DFT results

PBEsol predicts that the Ru impurity on the (100) surface of Cu in No. 225 (unreconstructed, with the step along [011], on the vicinal (9 -1 1) surface with terraces 11.4 Å wide, one Ru per 7.6 Å of step, with Ru in place of a step-edge Cu atom) has a magnetic moment of Ru of 0.6 μB.